## V5P3 (P63/mcm), Vac_V⁰ center (15-fold site), supercell size: 32 atoms
DFT (r2SCAN) results
largest shift of a host atom: 0.223 Å

## ZnNi14Ta (P4/mmm), O_i⁰ center, supercell size: 32 atoms
DFT (r2SCAN) results
largest shift of a host atom: 0.293 Å

## Ti3CrTe8 (R-3m), neutral O interstitial, 24-atom cell
rVV10 results
largest shift of a host atom: 1.337 Å

## KGeO6I (P312), O_i⁰ center, supercell size: 27 atoms
hybrid DFT (HSE06) results
largest shift of a host atom: 0.782 Å

## ZnHgCd2S4 (I-4), S_i⁰ center, supercell size: 32 atoms
DFT (r2SCAN) results
largest shift of a host atom: 0.912 Å

## Ru3VSi2 (P4/mmm), Ru_V⁰ center, supercell size: 24 atoms
DFT (r2SCAN) results
largest shift of a host atom: 0.201 Å

## GaNi2La2 (Cmmm), Ni_Ga⁰ center, supercell size: 30 atoms
DFT (r2SCAN) results
largest shift of a host atom: 0.080 Å

## SnMnCuSe4 (Imma), Ne_i⁰ center, supercell size: 28 atoms
DFT (r2SCAN) results
largest shift of a host atom: 0.244 Å

## NaCl-type ytterbium phosphide, H_i⁰ center, supercell size: 32 atoms
DFT (r2SCAN) results
largest shift of a host atom: 0.063 Å

## Cd3AgPS6 (Cc), Li_i⁰ center, supercell size: 44 atoms
DFT (r2SCAN) results
largest shift of a host atom: 0.355 Å

## Mg2VIn3S8 (R-3m), neutral V interstitial, 28-atom cell
DFT (r2SCAN) results
largest shift of a host atom: 0.559 Å

## SnTiBa2O6 (Amm2), Cu_i⁰ center, supercell size: 30 atoms
DFT (r2SCAN) results
largest shift of a host atom: 0.459 Å

## Si15C (Cmm2), Cu_i⁰ center, supercell size: 32 atoms
DFT (r2SCAN) results
largest shift of a host atom: 0.078 Å

## Ir2B3 (P63/mmc), neutral He interstitial, 70-atom cell
DFT (r2SCAN) results
remark: doubtful: the cell, or its vacuum, may be too small for this result
largest shift of a host atom: 0.671 Å

## Mo4S7Te (Cm), neutral Te interstitial, 24-atom cell
r2SCAN+D3(BJ) results
remark: doubtful: the cells may differ in a second way, such as a distortion that only some of them made, so their differences needn't come from the stated change
largest shift of a host atom: 1.062 Å

## BiPd9Hf2 (P4/mmm), C_i⁰ center, supercell size: 24 atoms
DFT (r2SCAN) results
largest shift of a host atom: 0.178 Å

## Zn6S3Se2Te (Cm), Te_i⁰ center, supercell size: 36 atoms
hybrid DFT (HSE06) results
largest shift of a host atom: 1.643 Å

## ScLaC (Pmmn), Sc_i⁰ center, supercell size: 36 atoms
DFT (r2SCAN) results
remark: doubtful: the result may have an error that comes from the set-up or the analysis
largest shift of a host atom: 2.787 Å

## BaAl2Sn2 (I4/mmm), neutral Ba vacancy, 25-atom cell
DFT-PBEsol results
largest shift of a host atom: 0.084 Å

## PbCa2SrTe4 (P2/m), H_i⁰ center, supercell size: 32 atoms
DFT (r2SCAN) results
largest shift of a host atom: 0.201 Å

## Mn3Nb2Ta (P4/mmm), H_i⁰ center, supercell size: 24 atoms
DFT (r2SCAN) results
largest shift of a host atom: 0.103 Å

## SnGeSeTe (P3m1), Ge_i⁰ center, supercell size: 48 atoms
DFT (r2SCAN) results
remark: doubtful: the cells may differ in a second way, such as a distortion that only some of them made, so their differences needn't come from the stated change
largest shift of a host atom: 0.592 Å

## SrNiSnGe2 (I4mm), neutral Sn-on-Ge antisite, 25-atom cell
DFT (r2SCAN) results
largest shift of a host atom: 0.136 Å

## MoW4TaN6 (P-6m2), C_i⁰ center, supercell size: 48 atoms
DFT (r2SCAN) results
largest shift of a host atom: 0.895 Å